First-principles data

formula, system, theory, remark, adsorption energy before reaction (negative if bound) [eV], reaction energy (from the separated reactants to the separated products) [eV], "reaction energy (from the separated reactants to the adsorbed products, before desorption) [eV]", desorption energy of the gaseous product [eV]
"Si(111), with one OH on each top Si atom", "reaction O-H* + SiMe3(NMe2) → O-SiMe3* + HNMe2 (first ligand exchange), in-plane supercell area 1.15 nm²", ωB97M-V//r²SCAN+rVV10 with a CCSD(T) cluster correction, not checked against measurements, -0.72, -0.90, -1.31, 0.42